orthorhombic (Pca2_1) Hf0.5Zr0.5O2(001) ferroelectric capacitor with Mo(110) electrodes at zero bias, 8 cation planes thick, ordered alloy, bcc Mo strained to fit the film, abrupt single-domain model, polarization counted from cubic fluorite, with Zn in place of all the outermost cations and 1 O removed for each outermost cation at its top interface, at the top electrode by PBEsol with a finer k-mesh on r²SCAN+rVV10 geometries (remark: the same calculation in r2SCAN+rVV10 missed its lab check; includes any change in the interface's bonding) => n-type SBH difference between polarization states (away from minus toward the electrode) 0.66 eV
MFM capacitor at V = 0 (film: Pca21 HfO2 (001), both electrodes: TiN (111) with Ti termination), 8 cation planes thick, rock-salt TiN strained to fit the film, abrupt single-domain model, polarization counted from cubic fluorite, with 1 O added for each outermost cation at its top interface, at the top electrode by r²SCAN+rVV10 (remark: this method missed its lab check; includes any change in the interface's bonding) => n-type SBH difference between polarization states (away from minus toward the electrode) 0.72 eV, λ_eff 0.062 Å